First-principles data

formula	symmetry	method	remark	top zone-centre optical mode [cm-1]
Hf3CB2	I4/mmm	SevenNet-l3i5 (machine-learned potential)	without LO-TO splitting	598